third transition state in the aqueous cleavage of the Si-O bond of SiF2-O in the ring SiF2O(SiH2O) (a cluster model of strained SiO2) by H3PO4, 3 further explicit waters, etchant at 1 mol/L, associative path; at this point: Si-O forms and H transfer
functional: B3LYP-D4/C-PCM
internuclear distance of the scissile Si–O bond to the leaving group: 1.786 angstrom
imaginary-mode frequency ν_i (magnitude): 91 cm⁻¹
incipient Si–O bond length: 2.684 angstrom
bond angle between the attacking and departing groups: 83 °

amorphous multicomponent oxide with In, Ga and Zn cations in a mole ratio of 2:1:3, In atom (bonded to 5 O; 3.19 Å from the defect) at an O vacancy (charge +2; the missing O was bonded to 2 In and 1 Zn; nearest metals Zn at 2.3 Å, In at 2.3 Å, In at 2.8 Å, In at 3.1 Å and In at 3.2 Å)
functional: LAK on r²SCAN geometries
remark: such values missed their lab check, which had only other elements; a learned potential made the glass
indium-115 quadrupolar coupling C_Q: -246 MHz

GaSb:Zn (F-43m, [Zn] = 1.1×10²¹ cm⁻³, 6.25% of the Ga sublattice), ordered doping with neutral centers, lattice parameters constrained to undoped r2SCAN+rVV10 values, excluding spin-orbit coupling
functional: HSE06 on r²SCAN geometries
remark: not checked against measurements
E_VBM − E_F (pristine host, rigid bands, equal hole concentration): 0.386 eV
density of states at E_F with the host bands unperturbed and E_F shifted to give the same hole concentration: 4.7e+21 per eV per cm³

zinc-blende Si₀.₅Ge₀.₅, carbon-hydrogen pair (C(Si)–Hᵢ), chemically ordered alloy, total spin moment of 0 μ_B in the +1 charge state and 1 μ_B in the 0 charge state
functional: HSE06
remark: the same atoms are lower as another defect; such energies were too low in their lab check
vertical photoluminescence energy for electron capture at charge +1: 0.83 eV
E_abs for electron photoemission to the conduction band from q = 0 (vertical): 1.05 eV
vertical photoionization energy for hole emission from charge state +1: 0.27 eV

W (Pm3̄n), A15-type structure, tensile axis [110], uniaxial stress state
functional: GGA-PBEsol
true stress at 15% tensile strain: 32.7 GPa

GaSb (F-43m), recoiling Ga atom, bonded to 4 Sb, 144-atom cell at 0 K, kicked along [-1 1 0.2], 43° from pointing at a bonded neighbour, on a line that passes 0.6 Å from the Ga atom 4.3 Å ahead, one trajectory after a recoil of 7.57 eV
functional: PBEsol on r²SCAN geometries
remark: not checked against measurements
highest potential energy of any trajectory frame, referenced to the ideal crystal: 5.65 eV

hafnon (HfO₄Si), aluminum-hydrogen pair (Al(Si)–Hᵢ), charge -1, spin 1/2, about C1 symmetry, nucleus: Hf with 8 O at 2.11 to 2.27 Å, 4.17 Å from the atom with the most spin
functional: DD-PBE0 on HSE06 geometries
remark: this charge is never the stable one; the isotropic part lacks core polarization
isotropic hyperfine coupling constant of ¹⁷⁷Hf: 11.5 MHz
dipolar ¹⁷⁷Hf hyperfine coupling constant T (A∥ = a_iso + 2T): 0.86 MHz

a-InGaZnO₄ (cooled at 270 K/ps) with interstitial H, independent structural model 4 with 168 atoms
functional: HSE06 + transition-state theory with r²SCAN prefactors
remark: a learned potential made the glass; the activation energy is too high, to judge by measurements
log₁₀(D₀ / cm² s⁻¹) for charge state +1, 100–400 °C: -1.7

SiH2I2 adsorbed on bare GaN(10-10), coverage 1.01 per nm², intact
functional: r²SCAN+rVV10
remark: at best metastable, as a reacted form is lower in r2SCAN+rVV10
shortest I-Ga bond length between adsorbate and surface: 3.00 angstrom
largest Δd(I-Si) on adsorption: 0.025 angstrom
largest Δd(Si-H) on adsorption: -0.001 angstrom

AlN (P63mc) with C on 2.78% of the Al sites (1.3×10²¹ cm⁻³), periodic array of neutral dopants, at the undoped r2SCAN lattice, site symmetry m, no spin-orbit coupling
functional: r²SCAN
remark: not checked against measurements
calculated centroid of the lowest majority-spin in-gap impurity band above the VBM: 0.87 eV
calculated onset of the lowest majority-spin impurity band in the gap relative to E_VBM: 0.76 eV
calculated top of the lowest impurity band in the majority-spin channel in the band gap, measured from the valence band maximum: 0.94 eV
occupied fraction of the lowest majority-spin defect band in the energy gap: 100 %
percentage of the lowest majority-spin impurity band in the gap residing on C: 1 %
weight on atoms neighboring C of the lowest majority-spin impurity band in the band gap: 69 %

Al,H-codoped polar orthorhombic HfO₂ (Pca2₁) with Al on 3.12% of cation sites and H on 1.56% of anion sites, no applied stress, one SQS realization with cell contents Hf₃₁AlO₆₃H
functional: r²SCAN+rVV10
remark: not checked against measurements
a-axis length: 5.229 angstrom
unit-cell parameter b: 5.004 angstrom
c-axis lattice parameter: 5.026 angstrom

polar o-ZrO₂ co-doped on the cation sublattice with Ge (3.12%) and Sn (3.12%), σ = 0, Zr₃₀GeSnO₆₄ SQS (one configuration), monodomain, direction 1 = longest axis, direction 3 = +P defined from the fluorite structure
functional: r²SCAN
remark: not checked against measurements
stiffness tensor element c11: 287 GPa
stiffness tensor element c22: 368 GPa
stiffness tensor element c33: 373 GPa
stiffness tensor element c23: 122 GPa
stiffness tensor element c13: 79 GPa
stiffness tensor element c12: 106 GPa

reaction of NbCl₅ with HBr to form NbBrCl₄ and HCl in the gas phase
functional: transition-state theory with Eckart tunneling on ωB97M-V//ωB97X-D3(BJ)
remark: this method missed its lab check on rates
decadic logarithm of the reaction rate constant in cm³ per molecule per second at 100 °C in the high-pressure limit: -16.7
decadic logarithm of the reaction rate constant in cm³ per molecule per second at 200 °C in the high-pressure limit: -15.9
decadic logarithm of the reaction rate constant in cm³ per molecule per second at 300 °C in the high-pressure limit: -15.4
decadic logarithm of the reaction rate constant in cm³ per molecule per second at 400 °C in the high-pressure limit: -14.9

ZrSiO4 (I41/amd), Na on Si's site
functional: DD-RSH-CAM
remark: this charge state isn't settled
d_min(Na–O), q = +3: 2.15 angstrom
sodium displacement from the lattice site in the +3 charge state: 1.69 angstrom
d_min(Na–O), q = +1: 2.00 angstrom
sodium displacement from the lattice site in the +1 charge state: 1.50 angstrom
d_min(Na–O), q = 0: 1.97 angstrom
sodium displacement from the lattice site in the 0 charge state: 1.45 angstrom

sulfur grain boundary diffusion in fcc rhodium at the Σ9 (114)[11̄0] symmetric tilt GB
functional: RPBE
remark: the same calculation in r2SCAN missed its lab check
Q ∥ [11̄0] (incl. any defect formation): 0.92 eV
Q ∥ [221̄] (incl. any defect formation): 2.01 eV
minimum activation energy over directions, referenced to bulk diffusion: -1.15 eV
activation enthalpy of s·δ·D_gb relative to volume diffusion, lowest-energy direction: -2.02 eV

gaseous SbCl3(NHMe2)⁻, doublet, anion of: trichloro(dimethylamine)antimony
functional: ωB97X-D3(BJ)
highest Hirshfeld atomic spin density on any Cl atom: 0.06
Hirshfeld spin population on the dimethylamine ligand: 0.04

Zn4SeS3 (P-43m), Cr on Zn's site, an ordered alloy
functional: DD-RSH-CAM
remark: this method missed its lab check on levels
emission bandwidth at 300 K for electron capture by a center of charge +1: 0.41 eV

SiH2I2 adsorbed on Si(100)-(2×1), with one NH2 and one H on each dimer, and every NH2 on the same side of the row, coverage 0.85 per nm², reacted: split into SiH2I (on N) and I (unbound), 1 I-Si bond opened
functional: r²SCAN+rVV10
remark: not checked against measurements; other products may be lower
reactive chemisorption energy, gas-phase reference (negative = exothermic): -0.69 eV

HfO2 (Pca21), Ta on Hf's site, charge 0, spin 1/2, about C1 symmetry, nucleus: Ta with 7 O at 2.02 to 2.25 Å, part of the defect and with the most spin
functional: r²SCAN on HSE06 geometries
remark: the electron may be partly the host's own
atomic spin population (Voronoi partitioning): 0.677 electrons

w-Al₀.₆₇Sc₀.₃₃N(0001) capacitor (Mo(110) electrodes, shorted, V = 0), 8 cation planes thick, ordered alloy with zigzag chains of the rarer cation, bcc Mo strained to fit the film, single domain, with Y in place of all the outermost cations at its top interface, polarized toward the top interface
functional: r²SCAN+rVV10
remark: not checked against measurements; an interface reacted
change in electron barrier height at the top interface relative to the stoichiometric interface: 0.34 eV

bare (110)-oriented tantalum surface, C atom (bonded to O and 2 C, and to Ta of the surface; one of 2 alike) of intact adsorbed hexafluoroacetylacetone (enol), coverage = 0.81/nm2
functional: PBEsol ΔSCF on r²SCAN+rVV10 geometries
remark: its lab check passed, but had no case like this
C 1s core-level binding energy (CLBE, Fermi-level reference, aligned to one measured peak): 285.98 eV

monoclinic O₂Zr (P2₁/c), gallium-lanthanum pair (Ga(Zr)–La(Zr)), charge -1, spin 1/2, about C1 symmetry, nucleus: Zr with 7 O at 2.07 to 2.22 Å, 2.18 Å from the atom with the most spin
functional: HSE06
remark: this charge is never the stable one; the isotropic part is numerically unsure by about 3 MHz; the isotropic part lacks core polarization
smallest-magnitude principal value of the ⁹¹Zr hyperfine tensor: 5.55 MHz
zirconium-91 principal hyperfine coupling (intermediate in magnitude): 5.90 MHz
largest-magnitude principal value of the ⁹¹Zr hyperfine tensor: 6.61 MHz

α-cristobalite SiO₂(101) with 4.9 Q³ silanols/nm², surface O atom (bonded to Si, and to Ta of the adsorbate; 0.1 Å above the adsorbate-free surface's top heavy atom) beside the adsorbed product of the step O-Ta(NMe2)4* + H → O-Ta(NMe2)3(NMeCH2)* + H2 (earlier: Ta(NMe2)5 binds at O-H and loses NMe2 as HNMe2), coverage = 0.61/nm2
functional: HSE06 ΔSCF on r²SCAN+rVV10 geometries
remark: its lab check passed, but had no case like this; the product may have lower forms
E_B(O 1s) (adsorbate-free surface E_vac = 0, calibrated to one experimental line): 535.98 eV
ΔE_B(O 1s) relative to the substrate line: -1.97 eV

TiB2 (P6/mmm), AlB2-type structure, in shear on (0001) along [2-1-10], other stresses relaxed
functional: GGA-PBEsol
remark: the same calculation in r2SCAN missed its lab check
theoretical shear strength at the first true-stress peak: 48.5 GPa